Relaxed structures from a DFT study of a Ge dangling bond (backed by two Ge and one O) near the interface of GeO2 on Ge(001)

They can include metastable forms and reference structures, such as a clean host or a free molecule. Learned potentials proposed many of the starting structures, and made any amorphous part.

A reaction's end (FGe124H7O64), relaxed in r2SCAN:
196
Lattice="11.3532 0 0 0 11.3532 0 0.4811 -0.3806 28.5721" pbc="T T T"
O 4.99 4.841 0.113
H 4.338 9.295 0.058
O 5.79 0.559 0.574
O 3.15 2.83 0.821
O 8.57 8.231 0.783
H 11.132 5.432 1.015
Ge 7.205 1.361 1.312
Ge 2.032 7.431 1.282
Ge 9.758 9.47 1.312
Ge 1.963 1.651 1.443
Ge 4.271 4.029 1.515
Ge 10.171 4.363 1.531
Ge 3.855 9.173 1.486
Ge 7.443 7.115 1.654
Ge 0.188 8.391 2.652
Ge 3.042 11.181 2.709
Ge 8.596 11.186 2.65
Ge 0.17 2.753 2.755
Ge 5.906 2.786 2.825
Ge 2.936 5.634 2.752
Ge 5.726 8.358 2.855
Ge 8.73 5.599 3.025
Ge 10.057 1.267 4.087
Ge 1.508 9.88 4.146
Ge 4.477 1.26 4.16
Ge 1.537 4.201 4.197
Ge 7.175 9.863 4.172
Ge 7.244 4.172 4.312
Ge 4.385 6.913 4.277
Ge 10.204 7.05 4.267
Ge 3.007 2.73 5.536
Ge 8.691 2.695 5.598
Ge 2.946 8.427 5.579
Ge 8.663 8.463 5.572
Ge 0.097 11.259 5.588
Ge 5.799 5.549 5.712
Ge 0.185 5.588 5.689
Ge 5.84 11.26 5.661
Ge 1.55 1.339 6.968
Ge 10.077 4.147 7.031
Ge 7.253 7.034 7.013
Ge 4.382 9.829 7.017
Ge 10.05 9.855 7.047
Ge 7.27 1.318 7.059
Ge 4.379 4.111 7.069
Ge 1.591 7.013 7.074
Ge 2.957 -0.085 8.397
Ge 0.155 2.741 8.434
Ge 8.647 5.592 8.417
Ge 5.819 8.426 8.442
Ge 11.479 8.418 8.449
Ge 8.66 -0.09 8.496
Ge 5.831 2.722 8.465
Ge 2.991 5.575 8.486
Ge 4.37 1.311 9.843
Ge 7.235 4.191 9.849
Ge 1.565 9.844 9.835
Ge 10.102 1.337 9.886
Ge 1.545 4.155 9.884
Ge 4.427 7.002 9.889
Ge 10.052 6.993 9.864
Ge 7.215 9.842 9.893
Ge 5.749 -0.103 11.278
Ge 11.526 -0.11 11.273
Ge 2.981 2.734 11.284
Ge 8.679 2.807 11.254
Ge 5.82 5.566 11.309
Ge 11.466 5.578 11.286
Ge 2.989 8.447 11.269
Ge 8.64 8.411 11.296
Ge 7.168 1.411 12.568
Ge 1.603 1.277 12.71
Ge 4.354 4.176 12.728
Ge 1.55 7.022 12.652
Ge 7.229 6.983 12.728
Ge 10.094 9.841 12.68
Ge 10.079 4.179 12.757
Ge 4.355 9.853 12.769
Ge 8.608 0.009 13.891
Ge 5.782 2.739 14.107
Ge 11.548 2.692 14.088
Ge 2.909 5.614 14.12
Ge 5.765 8.385 14.13
Ge 11.548 8.42 14.123
Ge 8.664 5.622 14.188
Ge 2.962 -0.089 14.275
Ge 7.282 9.893 15.29
Ge 10.05 1.28 15.398
Ge 1.6 4.089 15.548
Ge 7.176 4.173 15.517
Ge 10.163 7.02 15.598
Ge 4.258 7.05 15.6
Ge 4.503 1.281 15.656
Ge 1.526 9.804 15.718
Ge 9.103 8.974 16.577
Ge 8.86 2.925 16.741
Ge 10.837 10.747 16.724
Ge 6.014 -0.208 16.897
Ge 11.246 5.21 16.895
Ge 5.627 5.5 16.871
Ge 3.371 3.059 16.966
O 9.672 4.457 17.125
Ge 2.949 8.43 17.237
O 4.506 4.289 17.551
O 11.503 2.413 17.683
H 6.907 0.643 17.797
H 1.045 2.434 18.076
H 11.065 1.687 18.163
O 6.375 6.453 18.177
O 8.362 8.923 18.206
O 8.514 2.156 18.306
O 10.713 0 18.421
Ge 4.702 9.724 18.382
O 2.646 2.484 18.503
F 0.55 5.279 18.507
O 2.099 7.386 18.456
O 10.642 7.516 19.171
O 3.972 11.087 19.256
O 6.851 3.946 19.58
O 5.496 8.741 19.644
Ge 6.364 7.226 19.749
Ge 0.944 7.876 19.687
Ge 9.193 8.399 19.65
O 1.146 9.626 19.666
Ge 8.332 3.012 19.81
Ge 11.128 10.663 19.972
O 9.784 3.916 20.11
Ge 2.74 2.98 20.191
O 3.961 4.197 20.331
O 7.977 7.445 20.431
O 9.771 9.746 20.616
O 1.272 3.717 20.717
Ge 5.623 4.416 20.757
Ge 4.059 0.198 20.924
O 11.618 0.633 20.963
O 5.71 6.143 20.978
O 8.119 1.885 21.126
O 3.007 1.559 21.153
O 5.705 0.638 21.324
Ge 11.013 3.837 21.345
O 1.208 7.426 21.358
O 3.552 10.203 21.892
Ge 6.664 1.872 22.098
O 5.978 3.486 22.194
O 10.842 5.34 22.173
Ge 11.303 1.031 22.643
O 10.664 2.646 22.568
O 5.723 8.403 22.575
Ge 0.421 6.678 22.744
O 10.149 -0.112 23.226
Ge 4.463 9.483 23.187
O 3.435 2.889 23.646
O 10.469 7.544 23.588
O 1.357 0.969 23.678
O 7.076 1.484 23.73
O 7.728 6.402 23.695
O 1.725 6.249 23.837
Ge 6.14 7.157 23.763
O 4.691 6.127 23.945
H 3.943 3.589 24.074
O 3.252 8.618 24.102
O 5.067 10.822 24.14
Ge 3.199 6.923 24.525
Ge 6.613 0.073 24.641
Ge 2.125 2.245 24.596
Ge 9.261 6.72 24.594
O 7.967 10.318 24.612
Ge 9.572 -0.322 24.87
O 0.967 3.523 24.859
O 10.05 5.248 25.124
O 6.045 8.221 25.168
O 10.497 9.74 25.57
H 9.559 0.955 25.685
O 2.809 1.534 26.039
Ge 11.245 4.299 25.98
O 8.751 7.622 26.021
O 6.463 0.661 26.283
O 3.094 6.68 26.256
Ge 7.11 8.005 26.524
O 1.715 10.186 26.472
O 10.382 3.001 26.796
O 0.475 7.714 26.921
Ge 11.55 9.432 26.898
Ge 2.667 0.151 27.079
O 0.884 5.082 27.202
O 6.4 6.6 27.274
Ge 1.758 6.608 27.418
O 4.214 10.77 27.442
O 6.92 9.444 27.5
Ge 5.954 10.929 27.545
O 8.104 4.335 27.655
Ge 9.353 3.22 28.212
Ge 6.944 5.408 28.44
O 10.826 9.912 28.423
O 1.785 0.634 28.511
O 8.61 1.643 28.52

A reaction's end (FGe124H7O64), relaxed in r2SCAN:
196
Lattice="11.3532 0 0 0 11.3532 0 0.4811 -0.3806 28.5721" pbc="T T T"
O 5.02 4.817 0.103
H 4.364 9.261 0.055
O 5.796 0.561 0.591
O 3.169 2.824 0.815
O 8.581 8.228 0.783
H 11.155 5.422 1.024
Ge 7.221 1.367 1.308
Ge 2.037 7.432 1.28
Ge 9.766 9.469 1.31
Ge 1.972 1.648 1.425
Ge 4.289 4.023 1.509
Ge 10.189 4.352 1.524
Ge 3.871 9.159 1.48
Ge 7.458 7.107 1.654
Ge 8.61 11.186 2.644
Ge 0.186 2.742 2.749
Ge 2.95 5.629 2.74
Ge 0.2 8.39 2.65
Ge 3.056 11.173 2.688
Ge 5.923 2.784 2.826
Ge 5.741 8.348 2.854
Ge 8.748 5.588 3.018
Ge 4.492 1.248 4.146
Ge 10.077 1.257 4.083
Ge 1.529 9.876 4.138
Ge 1.559 4.191 4.185
Ge 7.193 9.855 4.164
Ge 7.267 4.164 4.31
Ge 4.402 6.9 4.272
Ge 10.223 7.039 4.259
Ge 3.028 2.718 5.524
Ge 8.714 2.684 5.594
Ge 2.966 8.419 5.57
Ge 8.683 8.453 5.561
Ge 0.12 11.249 5.582
Ge 5.857 11.249 5.65
Ge 5.82 5.538 5.706
Ge 0.208 5.576 5.677
Ge 1.575 1.328 6.96
Ge 7.29 1.303 7.049
Ge 10.108 4.132 7.023
Ge 7.276 7.023 7.004
Ge 4.406 9.816 7.009
Ge 10.074 9.84 7.036
Ge 4.405 4.091 7.059
Ge 1.614 7 7.063
Ge 2.983 -0.095 8.387
Ge 0.186 2.728 8.432
Ge 8.675 5.577 8.401
Ge 0.15 8.403 8.438
Ge 5.844 8.414 8.435
Ge 8.683 -0.105 8.483
Ge 5.854 2.702 8.461
Ge 3.02 5.559 8.466
Ge 4.396 1.29 9.845
Ge 7.27 4.174 9.831
Ge 1.595 9.829 9.818
Ge 10.127 1.317 9.873
Ge 1.588 4.141 9.876
Ge 4.455 6.979 9.873
Ge 10.077 6.974 9.852
Ge 7.242 9.829 9.885
Ge 8.706 2.788 11.242
Ge 3.02 8.429 11.246
Ge 0.201 -0.131 11.255
Ge 5.777 -0.125 11.283
Ge 3.022 2.727 11.29
Ge 5.857 5.545 11.288
Ge 11.505 5.565 11.265
Ge 8.663 8.389 11.284
Ge 7.192 1.404 12.568
Ge 1.587 7.007 12.633
Ge 1.628 1.257 12.688
Ge 4.431 4.152 12.734
Ge 10.129 4.155 12.728
Ge 7.242 6.967 12.718
Ge 10.131 9.808 12.659
Ge 4.393 9.803 12.761
Ge 8.626 -0.034 13.853
Ge 11.579 2.67 14.079
Ge 2.976 5.614 14.079
Ge 8.706 5.6 14.134
Ge 11.582 8.394 14.119
Ge 2.998 -0.115 14.219
Ge 5.847 2.724 14.158
Ge 5.77 8.324 14.166
Ge 7.31 9.864 15.267
Ge 10.043 1.245 15.356
Ge 1.677 4.093 15.477
Ge 7.271 4.204 15.542
Ge 4.492 1.24 15.636
Ge 10.146 7.011 15.571
Ge 4.242 6.997 15.678
Ge 1.552 9.822 15.676
Ge 9.136 8.99 16.583
Ge 10.889 10.786 16.721
Ge 8.903 2.864 16.773
Ge 11.311 5.224 16.793
Ge 6.054 -0.203 16.859
Ge 3.376 3.015 16.943
Ge 5.648 5.418 16.913
O 10.106 4.052 17.292
Ge 2.951 8.523 17.252
O 4.856 3.891 17.417
H 6.947 0.678 17.729
F 2.962 5.547 17.881
H 2.016 5.63 18.233
O 6.368 6.403 18.218
O 8.293 8.884 18.152
O 10.873 0.216 18.328
O 8.466 2.151 18.346
O 2.482 2.538 18.404
O 0.654 5.525 18.443
Ge 4.735 9.769 18.36
O 1.996 7.818 18.608
H 0.505 4.741 19.003
O 3.963 -0.243 19.232
O 10.604 7.764 19.372
O 6.812 3.95 19.62
O 5.452 8.744 19.631
Ge 9.078 8.576 19.684
Ge 6.319 7.232 19.762
Ge 8.28 3.005 19.85
Ge 0.882 8.208 19.885
Ge 10.944 10.963 19.957
Ge 2.617 2.944 20.096
O 0.996 9.94 20.084
O 9.71 3.942 20.186
O 3.901 4.098 20.304
O 1.131 3.765 20.539
O 7.906 7.562 20.47
O 9.487 10.098 20.457
Ge 5.545 4.41 20.754
Ge 3.959 0.219 20.903
O 11.249 0.984 20.961
O 5.628 6.142 20.965
O 2.788 1.502 21.057
O 8.055 1.904 21.188
O 5.573 0.746 21.323
Ge 10.956 3.894 21.405
O 1.253 7.567 21.468
O 3.52 10.204 21.877
Ge 6.577 1.916 22.131
O 10.859 5.47 22.089
O 5.915 3.54 22.229
O 5.702 8.41 22.584
Ge 11.16 1.16 22.702
O 10.673 2.839 22.758
Ge 0.423 6.759 22.785
Ge 4.428 9.486 23.174
O 10.016 0.007 23.274
O 3.393 2.81 23.551
O 10.45 7.593 23.624
O 1.248 0.985 23.681
O 7.718 6.421 23.713
O 6.991 1.504 23.756
Ge 6.125 7.171 23.779
H 3.927 3.516 23.935
O 1.702 6.255 23.875
O 4.678 6.137 23.96
O 3.228 8.62 24.103
O 5.018 10.822 24.14
Ge 3.187 6.93 24.544
Ge 2.111 2.221 24.575
Ge 9.253 6.735 24.611
Ge 6.551 0.083 24.66
O 7.912 10.332 24.653
Ge 9.504 -0.288 24.93
O 1.064 3.568 24.924
O 10.078 5.261 25.088
O 6.032 8.23 25.186
O 10.485 9.781 25.562
H 9.476 0.959 25.788
O 2.849 1.48 25.975
Ge 11.258 4.316 25.978
O 8.745 7.628 26.044
O 6.402 0.671 26.302
O 3.086 6.695 26.276
Ge 7.1 8.012 26.538
O 1.711 10.178 26.474
O 10.387 3.007 26.771
O 0.458 7.727 26.904
Ge 11.535 9.444 26.89
Ge 2.666 0.146 27.069
O 0.848 5.112 27.23
O 6.395 6.605 27.288
Ge 1.74 6.629 27.426
O 6.92 9.454 27.513
O 4.196 10.758 27.492
O 8.134 4.357 27.64
Ge 5.936 10.928 27.569
Ge 9.368 3.225 28.198
Ge 6.96 5.406 28.437
O 10.82 9.921 28.419
O 1.777 0.679 28.479
O 8.607 1.654 28.503

A reaction's end (FGe124H7O64), relaxed in HSE06:
196
Lattice="11.3532 0 0 0 11.3532 0 0.4811 -0.3806 28.5721" pbc="T T T"
O 4.994 4.845 0.139
H 4.322 9.292 0.067
O 5.818 0.523 0.573
O 8.565 8.245 0.809
O 3.144 2.834 0.851
H 11.148 5.438 1.038
Ge 7.204 1.352 1.319
Ge 2.023 7.423 1.283
Ge 9.755 9.478 1.319
Ge 1.951 1.657 1.447
Ge 4.266 4.03 1.527
Ge 10.175 4.367 1.53
Ge 3.843 9.169 1.497
Ge 7.438 7.119 1.65
Ge 0.182 8.389 2.651
Ge 3.028 11.181 2.709
Ge 8.597 11.19 2.661
Ge 0.163 2.755 2.76
Ge 5.899 2.777 2.828
Ge 2.931 5.637 2.757
Ge 5.72 8.357 2.859
Ge 8.722 5.598 3.02
Ge 10.055 1.27 4.092
Ge 1.499 9.879 4.144
Ge 4.466 1.257 4.159
Ge 1.532 4.204 4.197
Ge 7.169 9.864 4.172
Ge 7.239 4.17 4.309
Ge 4.379 6.915 4.28
Ge 10.196 7.05 4.263
Ge 3.002 2.732 5.533
Ge 8.689 2.697 5.596
Ge 2.94 8.433 5.574
Ge 8.658 8.465 5.566
Ge 11.446 11.259 5.588
Ge 5.795 5.548 5.708
Ge 0.18 5.592 5.684
Ge 5.833 11.261 5.658
Ge 1.545 1.343 6.963
Ge 10.077 4.149 7.026
Ge 7.249 7.036 7.005
Ge 4.376 9.831 7.012
Ge 10.043 9.858 7.041
Ge 7.263 1.322 7.053
Ge 4.375 4.11 7.064
Ge 1.586 7.02 7.068
Ge 2.954 -0.078 8.389
Ge 0.155 2.745 8.432
Ge 8.647 5.596 8.405
Ge 5.814 8.428 8.434
Ge 11.473 8.424 8.441
Ge 8.654 -0.085 8.488
Ge 5.828 2.724 8.461
Ge 2.989 5.58 8.471
Ge 4.364 1.315 9.839
Ge 7.238 4.197 9.834
Ge 1.562 9.852 9.822
Ge 10.094 1.342 9.878
Ge 1.547 4.167 9.875
Ge 4.425 7 9.877
Ge 10.047 6.997 9.854
Ge 7.207 9.849 9.882
Ge 8.677 2.819 11.246
Ge 2.985 8.448 11.249
Ge 5.745 -0.098 11.273
Ge 11.522 -0.104 11.258
Ge 2.988 2.755 11.277
Ge 5.825 5.567 11.294
Ge 11.468 5.589 11.273
Ge 8.628 8.412 11.279
Ge 7.156 1.432 12.558
Ge 1.556 7.026 12.642
Ge 1.595 1.3 12.68
Ge 4.388 4.173 12.73
Ge 10.083 4.194 12.745
Ge 7.219 6.987 12.719
Ge 4.355 9.839 12.748
Ge 10.094 9.83 12.651
Ge 8.597 -0.001 13.836
Ge 11.548 2.712 14.076
Ge 5.808 2.751 14.145
Ge 2.946 5.631 14.094
Ge 5.747 8.366 14.136
Ge 11.534 8.414 14.11
Ge 2.963 -0.073 14.204
Ge 8.658 5.626 14.171
Ge 7.282 9.897 15.246
Ge 9.995 1.304 15.333
Ge 1.639 4.114 15.508
Ge 4.473 1.256 15.626
Ge 7.162 4.253 15.554
Ge 10.127 7.037 15.595
Ge 4.217 7.067 15.646
Ge 1.477 9.893 15.628
Ge 9.112 9.034 16.561
Ge 8.837 2.921 16.726
Ge 10.833 10.85 16.704
Ge 11.293 5.249 16.838
Ge 6.009 -0.211 16.856
Ge 3.322 2.993 16.951
Ge 5.568 5.509 16.96
O 9.995 4.151 17.216
Ge 2.876 8.585 17.16
O 4.659 4.046 17.442
H 6.888 0.664 17.746
O 8.28 8.989 18.131
O 6.575 6.327 18.185
O 10.846 0.221 18.33
O 8.453 2.129 18.268
Ge 4.696 9.732 18.341
O 2.495 2.522 18.448
F 0.613 5.429 18.434
O 1.884 7.696 18.416
H 3.097 6.711 18.845
O 3.966 6.266 18.865
O 10.524 7.695 19.246
O 3.988 11.074 19.249
H 3.819 5.424 19.329
O 5.452 8.685 19.549
O 6.878 3.866 19.635
Ge 9.04 8.562 19.637
Ge 6.289 7.16 19.708
Ge 0.8 8.102 19.744
Ge 8.351 2.927 19.804
O 1.011 9.824 19.857
Ge 10.996 10.899 19.922
Ge 2.674 2.908 20.137
O 9.818 3.799 20.095
O 4.016 4.035 20.286
O 7.864 7.58 20.42
O 9.572 10.016 20.46
O 1.303 3.747 20.765
Ge 5.66 4.335 20.797
Ge 4.039 0.166 20.917
O 11.421 0.841 20.973
O 5.771 6.058 20.998
O 2.943 1.495 21.098
O 8.124 1.813 21.127
O 5.669 0.63 21.33
Ge 11.021 3.847 21.346
O 1.164 7.501 21.338
O 3.552 10.178 21.893
Ge 6.678 1.811 22.104
O 10.822 5.403 22.055
O 5.991 3.418 22.233
O 5.679 8.354 22.562
Ge 11.222 1.117 22.687
O 10.671 2.764 22.668
Ge 0.385 6.71 22.702
Ge 4.447 9.447 23.187
O 10.098 -0.046 23.273
O 3.422 2.864 23.637
O 10.427 7.531 23.57
O 1.297 1.006 23.684
O 7.086 1.418 23.73
O 7.699 6.362 23.687
Ge 6.109 7.108 23.735
O 1.698 6.261 23.767
O 4.653 6.096 23.93
H 3.954 3.546 24.057
O 3.246 8.588 24.11
O 5.074 10.771 24.136
Ge 3.163 6.892 24.5
Ge 2.118 2.243 24.599
Ge 9.232 6.694 24.57
Ge 6.602 0.032 24.655
O 7.958 10.289 24.653
Ge 9.55 -0.333 24.911
O 1.022 3.551 24.929
O 10.056 5.243 25.094
O 6.025 8.167 25.138
O 10.506 9.743 25.582
H 9.515 0.923 25.759
O 2.816 1.508 26.017
Ge 11.227 4.299 25.984
O 8.718 7.596 25.99
O 3.034 6.625 26.223
O 6.431 0.631 26.285
Ge 7.082 7.978 26.494
O 1.707 10.198 26.497
O 10.356 3.005 26.787
Ge 11.55 9.442 26.915
O 0.485 7.735 26.965
Ge 2.662 0.16 27.089
O 0.809 5.105 27.23
O 6.394 6.582 27.267
Ge 1.738 6.594 27.422
O 6.869 9.412 27.466
O 4.199 10.785 27.484
Ge 5.937 10.909 27.554
O 8.098 4.328 27.682
Ge 9.351 3.218 28.215
Ge 6.937 5.408 28.439
O 10.822 9.918 28.434
O 1.782 0.671 28.505
O 8.617 1.65 28.55

A reaction's end (FGe124H7O64), relaxed in HSE06:
196
Lattice="11.3532 0 0 0 11.3532 0 0.4811 -0.3806 28.5721" pbc="T T T"
O 5.005 4.826 0.132
H 4.318 9.295 0.064
O 5.792 0.554 0.572
O 3.152 2.819 0.848
O 8.57 8.228 0.812
H 11.156 5.419 1.032
Ge 7.198 1.353 1.316
Ge 2.018 7.424 1.285
Ge 9.754 9.469 1.32
Ge 1.957 1.643 1.443
Ge 4.271 4.019 1.522
Ge 10.182 4.353 1.532
Ge 3.847 9.16 1.495
Ge 7.446 7.104 1.66
Ge 2.932 5.625 2.747
Ge 0.184 8.384 2.658
Ge 3.035 11.168 2.709
Ge 8.592 11.179 2.655
Ge 0.17 2.736 2.758
Ge 5.904 2.771 2.834
Ge 5.725 8.342 2.858
Ge 8.734 5.582 3.026
Ge 10.063 1.246 4.089
Ge 1.512 9.862 4.15
Ge 4.478 1.239 4.159
Ge 1.545 4.182 4.19
Ge 7.178 9.845 4.17
Ge 7.253 4.151 4.316
Ge 4.386 6.893 4.275
Ge 10.21 7.03 4.267
Ge 3.014 2.71 5.53
Ge 8.704 2.67 5.599
Ge 2.953 8.407 5.576
Ge 8.669 8.442 5.565
Ge 0.102 11.237 5.59
Ge 5.804 5.528 5.708
Ge 0.197 5.564 5.681
Ge 5.846 11.238 5.657
Ge 1.563 1.315 6.962
Ge 10.104 4.114 7.025
Ge 7.266 7.008 7.004
Ge 4.397 9.801 7.013
Ge 10.059 9.826 7.042
Ge 7.281 1.289 7.054
Ge 4.39 4.083 7.063
Ge 1.604 6.984 7.069
Ge 2.972 -0.111 8.385
Ge 0.18 2.709 8.44
Ge 8.669 5.558 8.393
Ge 5.837 8.399 8.438
Ge 11.491 8.386 8.438
Ge 5.842 2.691 8.456
Ge 3.006 5.545 8.479
Ge 8.673 11.233 8.491
Ge 4.386 1.277 9.838
Ge 7.269 4.153 9.82
Ge 10.067 6.951 9.848
Ge 1.588 9.808 9.812
Ge 10.124 1.294 9.881
Ge 1.579 4.119 9.891
Ge 4.449 6.966 9.876
Ge 7.235 9.812 9.893
Ge 8.698 2.768 11.238
Ge 3.013 8.418 11.247
Ge 5.766 -0.132 11.276
Ge 3.021 2.7 11.301
Ge 5.862 5.526 11.273
Ge 11.486 5.543 11.271
Ge 8.659 8.363 11.283
Ge 0.199 11.189 11.258
Ge 7.192 1.38 12.568
Ge 1.582 6.986 12.621
Ge 1.622 1.223 12.693
Ge 4.456 4.13 12.72
Ge 10.1 4.134 12.734
Ge 7.234 6.946 12.716
Ge 10.14 9.76 12.664
Ge 4.378 9.813 12.758
Ge 8.618 -0.087 13.83
Ge 2.992 5.587 14.035
Ge 11.555 2.634 14.054
Ge 5.77 8.337 14.133
Ge 11.581 8.339 14.136
Ge 5.869 2.713 14.168
Ge 8.685 5.586 14.154
Ge 2.996 -0.126 14.257
Ge 10.027 1.19 15.319
Ge 7.321 9.825 15.274
Ge 1.679 4.061 15.395
Ge 7.282 4.178 15.597
Ge 10.17 6.928 15.597
Ge 4.257 6.996 15.608
Ge 4.52 1.245 15.658
Ge 1.557 9.77 15.699
Ge 9.164 8.93 16.565
Ge 10.886 10.747 16.694
Ge 8.961 2.825 16.76
Ge 11.4 5.147 16.801
Ge 3.317 3.008 16.922
Ge 5.62 5.451 16.896
Ge 6.064 11.115 16.866
O 10.365 3.783 17.176
Ge 2.982 8.454 17.264
O 4.49 4.217 17.491
H 6.968 0.622 17.748
O 6.187 6.506 18.2
O 8.375 8.873 18.158
O 10.825 0.167 18.299
O 8.462 2.158 18.331
O 2.498 2.48 18.399
O 0.793 5.35 18.372
F 8.965 5.786 18.418
H 1.426 6.091 18.388
Ge 4.753 9.739 18.381
O 2.095 7.604 18.64
H 9.41 5.265 19.078
O 3.998 11.093 19.229
O 10.694 7.691 19.365
O 6.746 3.917 19.567
Ge 9.16 8.497 19.664
O 5.503 8.773 19.664
Ge 8.23 3.011 19.816
Ge 6.347 7.249 19.771
O 1.099 9.89 19.84
Ge 0.953 8.161 19.875
Ge 11.023 10.9 19.906
Ge 2.618 2.963 20.067
O 9.645 4.019 20.13
O 3.864 4.168 20.26
O 7.94 7.558 20.463
O 9.635 9.981 20.471
O 1.186 3.691 20.693
Ge 5.507 4.42 20.718
Ge 4.008 0.221 20.89
O 11.369 0.88 20.936
O 2.918 1.554 21.045
O 5.678 6.136 20.959
O 8.049 1.944 21.169
O 5.63 0.7 21.326
Ge 10.957 3.934 21.318
O 1.239 7.658 21.516
O 3.542 10.225 21.876
O 10.87 5.504 22.01
Ge 6.575 1.922 22.114
O 5.879 3.524 22.169
Ge 11.174 1.187 22.643
O 10.576 2.824 22.603
O 5.681 8.396 22.589
Ge 0.406 6.769 22.778
Ge 4.43 9.493 23.174
O 10.064 0.027 23.262
O 1.26 1.069 23.621
O 3.411 2.884 23.639
O 10.423 7.562 23.624
O 6.971 1.538 23.746
O 7.688 6.409 23.716
Ge 6.099 7.158 23.774
O 1.685 6.276 23.863
O 4.649 6.14 23.964
H 3.926 3.582 24.053
O 3.234 8.627 24.099
O 5.043 10.814 24.136
Ge 3.166 6.941 24.538
Ge 6.559 0.111 24.648
Ge 2.089 2.267 24.578
Ge 9.218 6.725 24.608
O 7.926 10.382 24.622
Ge 9.524 -0.265 24.902
O 0.979 3.566 24.898
O 10.033 5.258 25.103
O 6.018 8.21 25.178
O 10.463 9.8 25.582
H 9.502 0.986 25.755
O 2.766 1.511 25.995
Ge 11.218 4.32 25.984
O 8.71 7.628 26.027
O 6.402 0.671 26.293
O 3.051 6.702 26.266
Ge 7.073 8.005 26.533
O 1.681 10.205 26.482
O 10.362 3.02 26.792
O 0.457 7.75 26.935
Ge 11.517 9.459 26.899
Ge 2.64 0.164 27.073
O 0.823 5.125 27.212
O 6.389 6.602 27.297
Ge 1.722 6.63 27.425
O 6.871 9.45 27.488
O 4.18 10.792 27.465
Ge 5.918 10.936 27.553
O 8.107 4.339 27.677
Ge 9.35 3.22 28.217
Ge 6.94 5.404 28.446
O 10.812 9.915 28.434
O 1.776 0.67 28.501
O 8.61 1.652 28.545
